Within ωB97X-D3(BJ), the product complex of the gas-phase protolysis Ru(dmpd)2 + HCl → Ru(dmpd)Cl + Hdmpd (singlet; Hdmpd: 2,4-dimethyl-1,3-pentadiene, dmpd: 2,4-dimethylpentadienyl) is found to have a H-C internuclear distance for the bond formed in going from reactants to products of 1.10 Å and a H-C MBO (bond formed on reaction) of 0.95.